Calculated properties

diamond cubic Si [Fd-3m], interstitial Nb, charge +1, spin 1, about C3v symmetry | r2SCAN on HSE06 geometries (remark: sensitive to the k-mesh) | net spin on all the Nb atoms 0.73 electrons | net spin on all the Si atoms 1.26 electrons